Q: What does B2GP-PLYP-D3(BJ)//ωB97X-D3(BJ) give for the gas-phase dissociation Sn(nBu)Cl3 → Sn(nBu)Cl2 + Cl (remark: not checked against measurements)?
A: The D_0 is 3.73 eV.

Task: estimate the PBE0-D3(BJ)//ωB97X-D3(BJ) result for the gas-phase dissociation ZrF(OH)2 → ZrF(OH) + OH (remark: not checked against measurements; a ground state's spin is unsure).
Answer: D_0 5.57 eV

Q: What does ωB97M-V//ωB97X-D3(BJ) give for the gas-phase dissociation CF2ClBr → CF2Cl + Br (remark: not checked against measurements)?
A: The D_0 is 2.74 eV.

Q: What does CCSD(T)//ωB97X-D3(BJ) give for the gas-phase dissociation AlH3(thf) → AlH3 + THF (thf: tetrahydrofuran) (remark: not checked against measurements)?
A: The D_0 is 1.09 eV.